Calculated properties

formula & space group & theory & result \\
\hline
monoclinic Tl₄PbO₃ & No. 8 & HSE06 with spin-orbit coupling & HSE06 lowest direct band gap minus fundamental band gap, both including spin–orbit coupling 0.00 eV \\
triclinic PbAl₆P₆Te₂S₂₄ & No. 1 & HSE06 with spin-orbit coupling & HSE06 lowest direct band gap minus fundamental band gap, both including spin–orbit coupling 0.23 eV \\
orthorhombic cesium lead fluoride (CsPbF₃) & No. 46 & HSE06 with spin-orbit coupling & HSE06 lowest direct band gap minus fundamental band gap, both including spin–orbit coupling 0.04 eV; HSE06 VBM valley splitting 34 meV; Rashba character of the spin texture around the conduction band minimum in HSE06 14 % \\
Sb2As2Te5S & R3m & HSE06 with spin-orbit coupling & HSE06 lowest direct band gap minus fundamental band gap, both including spin–orbit coupling 0.00 eV \\
orthorhombic Bi₂GeO₅ & No. 36 & HSE06 with spin-orbit coupling & HSE06 lowest direct band gap minus fundamental band gap, both including spin–orbit coupling 0.06 eV \\
monoclinic SnC₂NH₈I₃ & No. 6 & HSE06 with spin-orbit coupling & HSE06 lowest direct band gap minus fundamental band gap, both including spin–orbit coupling 0.00 eV \\
orthorhombic IrC₃O₃Cl & No. 28 & HSE06 with spin-orbit coupling & HSE06 lowest direct band gap minus fundamental band gap, both including spin–orbit coupling 0.03 eV \\
orthorhombic Ag₂Bi₄O₆(CO₃) & No. 42 & HSE06 with spin-orbit coupling & HSE06 lowest direct band gap minus fundamental band gap, both including spin–orbit coupling 0.06 eV \\
orthorhombic NaBi(CO₃)₂ & No. 26 & HSE06 with spin-orbit coupling & HSE06 lowest direct band gap minus fundamental band gap, both including spin–orbit coupling 0.03 eV \\
orthorhombic AgBiO₂ & No. 39 & HSE06 with spin-orbit coupling & HSE06 lowest direct band gap minus fundamental band gap, both including spin–orbit coupling 0.06 eV \\
triclinic SnC₂NH₈I₂Br & No. 1 & HSE06 with spin-orbit coupling & HSE06 lowest direct band gap minus fundamental band gap, both including spin–orbit coupling 0.01 eV \\
RbBi(CO3)2 & P21 & HSE06 with spin-orbit coupling & HSE06 lowest direct band gap minus fundamental band gap, both including spin–orbit coupling 0.05 eV \\
monoclinic KBi(CO₃)₂ & No. 4 & HSE06 with spin-orbit coupling & HSE06 lowest direct band gap minus fundamental band gap, both including spin–orbit coupling 0.06 eV \\